Computed values

Formula & Space group & System & Theory & Remark & Calculated band-gap energy [eV] & experiment \\
\hline
(11$\bar{2}$0) YLuO$_{3}$ surface & R3c & t$_{film}$ = 5.7 Å & HSEsol & - & 4.86 & - \\
Sb$_{2}$SSeI$_{2}$ & Pm & two-dimensional (2D) nanosheet, 2 layers thick & HISS+SOC & - & 1.52 & - \\
chromium disilicide & Fddd & - & r²SCAN & doubtful: the gap is so narrow that the bands may be crossed or inverted & 0.14 & CrSi2 (P6222): band gap = 0.3 eV (approximate) \\
InGaSe$_{2}$Te$_{2}$ & P1 & - & HSE06 & - & 1.43 & - \\